First-principles data

Within r2SCAN meta-GGA, Zr at the [001] Σ13 (510) symmetric tilt grain boundary in fcc Cu (Cu substitutional site, 1.9 Å off the boundary plane, 1 solute/0.98 nm²) (remark: this method missed its lab check) is found to have a segregation energy from a substitutional site in bulk Cu (negative if bound) of -0.48 eV.